Calculated properties

Within r2SCAN+rVV10, the band of the torsion of OH bonded to Ge (one mode per cell) at the reacting site after the step O-H* + HfCl4 → O-HfCl3* + HCl on 2×1-reconstructed (100) face of germanium with each row consisting of identically oriented OH–Ge–Ge–H dimers (1.3 nm² surface cell) (remark: not checked against measurements; this method's intensities are noisy on Si and Ge, and weak ones by twofold or more; the product may have lower forms) is found to have an IR band intensity per simulation cell (electric field along the surface normal) of 0.1 km/mol. The band of the in-plane vibration of H bonded to three Ru (the higher in wavenumber of 2 such; one mode per cell) at the reacting site after the step N2H4 → NHNH2* + H* (N2H4 dissociates at a bond to H) on bare Ru(0001) (1.0 nm² cell) was studied in r2SCAN+rVV10 (remark: not checked against measurements; the product may have lower forms), where its IR band intensity per simulation cell (electric field along the surface normal) equals 0.0 km/mol. The band of the O-H stretch of hydrogen-bonded OH bonded to two Hf (the higher in wavenumber of 2 such; one mode per cell) at the reacting site after the step O-H* + SiMe3(NMe2) → O-SiMe3* + HNMe2 on hydroxylated (001) surface of monoclinic HfO2 with 7.6 bridging OH groups per nm² (1.1 nm² surface cell) was studied in r2SCAN+rVV10 (remark: not checked against measurements; the product may have lower forms), where its IR band intensity per simulation cell (electric field along the surface normal) equals 1.7 km/mol. The band of the O-H stretch of weakly hydrogen-bonded OH bonded to Si (one mode per cell) at the reacting site before the step O-H* + HfCl4 → O-HfCl3* + HCl on amorphous SiO2 with 4.1 OH/nm² (1.5 nm² surface cell) was studied in rev-vdW-DF2 (remark: not checked against measurements; one small patch, and a learned potential made the glass), where its IR band intensity per simulation cell (electric field along the surface normal) equals 11 km/mol. The band of the N-H stretch of hydrogen-bonded NH bonded to two Si (the higher in wavenumber of 2 such; one mode per cell) at the reacting site after the step N-H* + SiH2I2 → N-SiH2I* + HI on β-Si3N4(0001) with NH2 and NH coverages of 6.0 and 6.0 nm⁻² (1.5 nm² surface cell) was studied in r2SCAN+rVV10 (remark: not checked against measurements; the product may have lower forms), where its IR band intensity per simulation cell (electric field along the surface normal) equals 20 km/mol. The band of the symmetric C-H stretch of CH3 bonded to Si (3 modes per cell) at the reacting site after the step O-H* + SiMe3(NMe2) → O-SiMe3* + HNMe2 on hydroxylated MgO(111), with 13.1 bridging OH per nm² (0.9 nm² surface cell) was studied in DFT (PBEsol) (remark: not checked against measurements; the product may have lower forms; rough, from few k-points), where its in-plane infrared intensity I_x + I_y per cell equals 55 km/mol. The band of the C-H stretch of CH3 bonded to O (one mode per cell) at the reacting site after the step O-H* + Hf(OMe)4 → O-Hf(OMe)3* + MeOH on hydroxylated α-Al2O3(0001), with 15.3 bridging OH per nm² (1.4 nm² cell) was studied in DFT (PBEsol) (remark: not checked against measurements; the product may have lower forms; rough, from few k-points), where its in-plane infrared intensity I_x + I_y per cell equals 38 km/mol. The band of the antisymmetric C-H stretch of CH3 bonded to C (2 modes per cell) at the reacting site after the step Si-H* + Si(nPr)(OMe)3 → Si-Si(nPr)(OMe)2* + MeOH on Si(100)-(2×1), with one H on each dimer atom (1.2 nm² cell) was studied in DFT (PBEsol) (remark: not checked against measurements; the product may have lower forms; rough, from few k-points), where its in-plane infrared intensity I_x + I_y per cell equals 51 km/mol.